Computed values

1. a-InGaO (In:Ga = 3:1), O atom (bonded to 3 In and 1 Ga; 3.78 Å from the defect) at an O vacancy (charge 0; the missing O was bonded to 3 In and 1 Ga; nearest metals In at 1.8 Å, In at 2.0 Å, Ga at 2.1 Å, In at 2.7 Å and Ga at 3.7 Å): r2SCAN meta-GGA (remark: such values missed their lab check; a learned potential made the glass; it may ionize in a larger cell) C_Q (e²qQ/h) of ¹⁷O 1.89 MHz, EFG tensor asymmetry 0.36
2. gaseous MnOBr2, name: dibromooxomanganese: binary-encounter-Bethe (BEB) theory on G0W0 levels//ωB97X-D3(BJ) (remark: not checked against measurements) total cross section for ionization by electron impact at 100 eV 12.3 Å², total cross section for ionization by electron impact at 200 eV 9.95 Å², total cross section for ionization by electron impact at 500 eV 6.00 Å², total cross section for ionization by electron impact at 1000 eV 3.68 Å²
3. AlN, layered hexagonal, buckling suppressed by constraint, cation-site dopants In (8.33%) and La (8.33%), stress-free, one quasi-random Al40In4La4N48 cell: DFT (PBEsol) (remark: not checked against measurements) energy difference from the wurtzite phase, E − E_wurtzite 266.4 meV per formula unit
4. an O vacancy near the interface of amorphous SiO2 on β-Ga2O3(-201), 3.7 Å into the β-Ga2O3 from interface 1, at a site bonded to 3 Ga: HSE06 hybrid DFT (remark: one site in one model; a nearby site is lower; a lower state of another sort isn't counted; not converged with the cell's size; this method missed its lab check) ε(+2/0) − E_VBM(β-Ga2O3) 2.61 eV, transition level below conduction band of β-Ga2O3 (+2/0) 1.58 eV, thermodynamic transition level ε(+2/0) relative to the valence band maximum of amorphous SiO2 3.45 eV, thermodynamic transition level (+2/0), energy below the conduction band minimum of amorphous SiO2 4.02 eV